Within harmonic transition-state theory on RPBE//rev-vdW-DF2, the reaction Ru(dmbd)(CO)3* → Ru(CO)3* + dmbd* on Ru(0001) precovered with 5.0 O per nm² (1.59 nm² cell, dmbd: 2,3-dimethylbutadiene) (remark: the layer rearranges into a higher form than its reference, and a lower one may exist; a lower path may have been missed; only an estimate, as no saddle converged; may be too fast, as any rise to the separated fragments isn't counted; further bonds break past the saddle) is found to have a base-10 logarithm of the forward reaction rate constant in s⁻¹ at 200 °C of -15.6, a base-10 logarithm of the forward reaction rate constant in s⁻¹ at 300 °C of -10.7, a base-10 logarithm of the forward reaction rate constant in s⁻¹ at 400 °C of -7.3 and a common logarithm of the reaction probability per surface collision from the gas phase at 300 °C, layer blocking not included of -29.5.
Within rev-vdW-DF2 on r2SCAN+rVV10 geometries, the reaction Si-O + HF → Si-F + H-O of one molecule with one Si-O bond in organosilicate glass (SiCOH) with one methyl group to each Si (modelled as Si22C22O33H66) (at one 1.63 Å bond picked for a low product, with the attacked Si bonded to 3 O and 1 C, and the leaving O to 2 Si at an angle of 135° to the bond) (remark: the same calculation in r2SCAN+rVV10 missed its lab check on reaction energies; the glass is a bond-switching model) is found to have a ΔE_rxn (vs. free molecule + empty glass, negative = favourable) of -0.78 eV.
Within DFT (r2SCAN), interstitial O in a stack with an a-SiO2 dielectric and Pt(111) top and bottom electrodes (1.0 Å from the outermost atomic plane of the electrode at interface 2, 9.9×10¹³ cm⁻²) (remark: one site in one model; not checked against measurements) is found to have a defect formation energy, E_F set by the metal electrode, μ from the total energy of the O2 molecule of -1.31 eV.
The band of the symmetric Si-O stretch of OH bonded to Si (mixed with the Si-O stretch of OH bonded to Si; motion of the slab's own bonds; one mode per cell) on a-SiO2 surface at a coverage of 4.1 OH/nm² (cell covering 1.5 square nanometres) was studied in DFT (PBEsol) (remark: one small patch, and a learned potential made the glass), where its mean length of the bonds involved in the stretch equals 1.632 Å.
Within B3LYP-D4/C-PCM with no outer waters, the C3H11N2 monocation in an aqueous medium (singlet, protonated at amine N; ligand, in any protonation state: 1,3-diaminopropane) is found to have a nitrogen–hydrogen bond length for the most positive hydrogen of 1.027 Å and a zero point energy E_ZP of 402.5 kJ mol⁻¹.
Within DFT (r2SCAN), wurtzite-type AlN with zinc substituted on 4.17% and tantalum on 2.08% of the cation sites (fully relaxed, single Al45Zn2TaN48 SQS) is found to have a longitudinal bulk acoustic wave velocity along the c axis, open circuit of 10.40 km s⁻¹.
Within ωB97M-V//ωB97X-D3(BJ), gaseous MoCl4(NH2)⁻ (anion of: amidotetrachloromolybdenum) is found to have a 2S+1 (ground state) of 3.
the fragmentation of an isolated MnCl(CO) molecule into MnCl⁻ and CO upon electron attachment was studied in CCSD(T)//ωB97X-D3(BJ) (remark: not checked against measurements; spin-contaminated), where its thermodynamic energy threshold E_thr at 0 K equals -1.03 eV.
Within r2SCAN+rVV10//rev-vdW-DF2, tetragonal ZrAl3(101) in I4/mmm, No. 139 (outer planes as cut: Al/Al/Al/Zr at depths of 0.0/0.5/1.0/1.5 Å, axes: 4.0 × 4.0 × 17.3 Å) (remark: not checked against measurements) is found to have a work function of 4.70 eV. In the lab, ZrAl3 (phase not stated) shows a work function of 3.31 eV (1400 K, approximate).
Within rev-vdW-DF2, an ordered monolayer of the phosphonic acid C7H9O3P (R-PO(OH)2 → RPO3H* + H*, R = benzyl, H* on a surface anion) on unfunctionalized Cu2O(111) (remark: this kind of calculation missed its lab check; a non-stoichiometric surface may be more stable; at one density or more, not every molecule is bonded to the surface; at one density or more, protons moved, so the layer isn't quite the equation's product; at one density or more, includes a rearrangement of the surface) is found to have a most favorable packing density by energy per molecule (3.23 or 4.84) of 3.23 molecules/nm².
CFC(O)O* → CC(O)O* + F* on Ir(111) was studied in rev-vdW-DF2 (remark: this method missed its lab check), where its reaction barrier measured from the adsorbed reactant equals 0.57 eV.
gaseous WCp2H⁻ (anion of: bis(cyclopentadienyl)hydridotungsten) was studied in ωB97M-V//ωB97X-D3(BJ), where its 2S+1 (ground state) equals 1.
Within HSE06 on r2SCAN geometries, an In atom (bonded to 5 O and 1 H; to 6 O without the defect; 1.92 Å from the defect) at interstitial H (charge -1; as H on metal; nearest metals In at 1.9 Å, In at 1.9 Å, Ga at 2.7 Å, Zn at 3.0 Å and Zn at 3.0 Å) in a-InGaZnO (In:Ga:Zn = 3:1:1) (remark: such values missed their lab check, which had only other elements; a learned potential made the glass; usually not the lowest form at this charge; includes a lasting rearrangement of the glass) is found to have a ¹¹⁵In NQCC (C_Q) of -163 MHz.
A Zn atom (bonded to 4 O; 2.47 Å from the defect) at interstitial H (charge +1; as a hydroxyl; nearest metals Zn at 2.3 Å, Zn at 2.3 Å, Zn at 2.5 Å, Zn at 2.5 Å and In at 2.6 Å) in amorphous ternary oxide containing indium and zinc in a mole ratio of 1 to 3 was studied in DFT (r2SCAN) (remark: not checked against measurements; a learned potential made the glass; without the cell's charged background, about 0.2 eV higher per unit of positive charge; with the core hole its sign may differ), where its ΔE_B(Zn 1s, initial state) with respect to the pristine-film Zn average equals 0.27 eV and its Zn 1s binding energy shift without final-state effects, relative to the same atom in the absence of the defect equals 0.18 eV.
Within r2SCAN+rVV10, initially bare monoclinic HfO2(-111), after replacing 5.3 O per nm² by 2 F each (1.31 nm² cell) (remark: from a provisional projection) is found to have an avg. ICOHP (Hf–O back bonds, intact), before modification, surface Hf binding 2 added F of -4.68 eV and an ICOHP_avg,after of retained Hf–O back bonds for surface Hf coordinated by 2 added F of -4.53 eV.
Within r2SCAN + Boltzmann transport with a constant relaxation time, FeSi-type PdGa (r2SCAN-relaxed structure) (remark: this method missed its lab check on Hall coefficients for a constant mean free path) is found to have an ordinary low-field Hall coefficient R_H at 295 K (negative for electrons) of 3.41 ×10⁻¹⁰ m³/C.
Within DFT (r2SCAN), one additional B atom incorporated in an amorphous Ta2N matrix (in one cell, at the most stable site, with nearby atoms Ta 2.18, Ta 2.21, Ta 2.29, Ta 2.33, Ta 2.40, Ta 2.62 Å away) (remark: a learned potential made the glass) is found to have a partial charge on boron from Bader analysis of -1.49 e, an approximate V̄_B per atom of 3.7 Å3 and a max. displacement u_max of the host atoms (reached by Ta) of 0.30 Å.
the gas-phase reaction WF6 + Si(CH3)(OSiH3)3 → W(CH3)F5 + SiF(OSiH3)3 (second reactant: a molecular model of a methyl; surface modeled: a low-k organosilicate) was studied in transition-state theory with Eckart tunneling on ωB97M-V//ωB97X-D3(BJ) (remark: not checked against measurements), where its log10 of the per-collision reaction probability at 100 °C in the high-pressure limit equals -36.9, its log10 of the per-collision reaction probability at 200 °C in the high-pressure limit equals -30.5, its log10 of the per-collision reaction probability at 300 °C in the high-pressure limit equals -26.4 and its log10 of the per-collision reaction probability at 400 °C in the high-pressure limit equals -23.4.
Within B2GP-PLYP-D3(BJ)//ωB97X-D3(BJ), the reaction CrOCl3(g) + e⁻ → CrOCl2⁺(g) + Cl⁻(g) + e⁻ (remark: not checked against measurements; spin-contaminated) is found to have a thermodynamic energy threshold E_thr at 0 K of 9.15 eV.
the removal of one chlorine atom from an isolated SiOCl(OH) molecule to leave SiO(OH) was studied in r2SCAN-D4//ωB97X-D3(BJ) (remark: not checked against measurements), where its 0 K bond dissociation energy equals 4.41 eV.
A tungsten–vacancy defect pair (W_{In}–V_{Ga}) in monoclinic InGaZnO4 in P2/m, No. 10 (Ga and Zn ordered in rows, charge +1, spin 1/2, on the In site with 6 O at a mean 2.19 Å, about C1 symmetry, nucleus: O with 2 Ga at 1.88 to 1.91 Å and 1 Zn at 2.00 Å, 2.59 Å from the atom with the most spin) was studied in PBEsol on HSE06 geometries (remark: not fully relaxed), where its ¹⁷O isotropic hyperfine coupling constant equals -2.32 MHz, its ¹⁷O anisotropic hfi parameter (A∥ − a)/2 equals -8.68 MHz, its oxygen-17 quadrupole coupling constant (QCC) equals 4.49 MHz and its spin-up minus spin-down electron count in the atom's Voronoi cell equals 0.051 electrons.
Within r2SCAN+rVV10, a (111)-stacked superlattice of perovskite-structured SrTiO3 and CaTiO3 (1 and 1 cation planes in turn, stress-free, space group Pmn21, pseudocubic axes a ≤ b ≤ c) (remark: not checked against measurements) is found to have a unit-cell dimension a of 3.849 Å, a unit cell parameter b of 3.861 Å, a lattice parameter c of 3.861 Å, a unit-cell volume per formula unit (V/Z) of 57.36 Å3, a ⟨B–X–B⟩ angle (B = octahedral cation, X = bridging anion) of 161.3 degrees and a maximum absolute deviation of the lattice angles α, β, γ from 90° of 0.1 degrees.
wurtzite-type Al0.75Sc0.25N with calcium substituted on 2.08% and zirconium on 2.08% of the cation sites (fully relaxed, single Al34Sc12ZrCaN48 SQS) was studied in DFT (r2SCAN), where its static dielectric constant in the c-plane, strain-clamped equals 9.38 and its ε_33^S (static) equals 12.44.
Within LAK + Landauer transport, the hcp Ru(0001) / Lu-terminated C15 Al2Lu(111) junction (stacking listed from the bottom, 4:1 coincidence supercell, up to 0.4% strain, close-packed rows aligned) (remark: the same calculation in r2SCAN missed its lab check on sharp joins of pure metals; an idealized interface; may not be converged) is found to have an area-normalized resistance of 2.66 fΩ m², an average reflection probability R for electrons incident from the lower Ru side of 84.6 %, a mean interface reflection probability for electrons from the upper Al2Lu of 51.5 % and a ballistic Landauer conductance per unit area of 0.2557 ×10¹⁵ S/m².